DFT results

With HSE03, we obtain for zinc-blende CdS (F-43m) a computed band gap of 2.0 eV. Measurements on it find a band gap of 2.42 eV (sphalerite, 298 K).

With DFT (PBE), we obtain for Ge₂MgN₄Pb (Cm, #8) (at 2 GPa) a volume of 14 Å³/atom.